formula & system & method & remark & log₁₀ of the reaction probability per gas-surface collision at 300 °C, without blocking by the layer \\
\hline
CH$_3$OH* dissociation to CH$_3$O* + H* on O/Mo(110) with 10.7 O atoms/nm² & 1.12 nm² cell & harmonic transition-state theory on rev-vdW-DF2 & this method missed its lab check on clean surfaces' barriers; the layer has a lower arrangement that the search missed; any barrier to entering the layer is left out & -0.1 \\
reaction Ru(cymene)(tmm)* → Ru(cyclo[C(CH(CH3)2)CHCHC(CH2)CHCH])(tmm)* + H* on Ru(0001) precovered with 5.0 O per nm² & 1.59 nm² cell, cymene: p-cymene, tmm: trimethylenemethane & harmonic transition-state theory on RPBE//rev-vdW-DF2 & any barrier to entering the layer is left out; may be too fast, as any rise to the separated fragments isn't counted & -22.1 \\
cleavage of CH$_3$CH(CH$_3$)OH* into CH$_3$CH(CH$_3$)O* and H* on the (111) face of iridium predosed with 2.5 Me-amd per square nanometre & 1.61 nm² cell, Me-amd: N,N'-dimethylacetamidinate & harmonic transition-state theory on r2SCAN+rVV10//rev-vdW-DF2 & the same calculation in rev-vdW-DF2 missed its lab check on clean surfaces' barriers; any barrier to entering the layer is left out; may be too fast, as any rise to the separated fragments isn't counted & -1.6 \\